First-principles data

Compound & System & Theory & Remark & Result \\
\hline
gas-phase dissociative electron attachment e⁻ + AlMe2(GeH3) → AlMe(GeH3) + CH3⁻ & - & PBE0-D3(BJ)//ωB97X-D3(BJ) & not checked against measurements & thermochemical onset at 0 K 3.38 eV \\
bare C54-phase TiSi2(001) & C atom (in C4F3; bonded to F and C, and to Si of the surface) of reacted hexafluorobutadiene (split into C4F3 (on Si and Ti) and 3 × F (on Ti)), adsorbate coverage of 0.64 per nm² & r²SCAN ΔSCF on r²SCAN+rVV10 geometries & its lab check passed, but had no case like this; the thin slab distorts; the surface is metastable, as it has a lower form; other products may be lower & C 1s core-level binding energy (CLBE, Fermi-level reference, aligned to one measured peak) 285.10 eV \\
isolated system of one neutral neon atom and one neutral tellurium atom & zero of energy at infinitely separated atoms, lowest electronic state obtained & scalar-relativistic LDA & not checked against measurements & interaction energy at a separation of 0.5 Å 1006.0 eV; interaction energy at a separation of 0.6 Å 574.8 eV; interaction energy at a separation of 0.7 Å 352.6 eV; interaction energy at a separation of 0.8 Å 223.9 eV; interaction energy at a separation of 0.9 Å 140.1 eV; interaction energy at a separation of 1 Å 86.58 eV \\
reversible dissociation of C3H7NO2(aq) to C3H6NO2⁻(aq) and H⁺(aq) & ligand, in any protonation state: L-alaninate & r²SCAN-D4/SMD//B3LYP-D4 with 12 explicit outer waters & the method's mean absolute error on like measurements is 2.0 log units & −log₁₀ Ka (T = 25 °C) 8.4 \\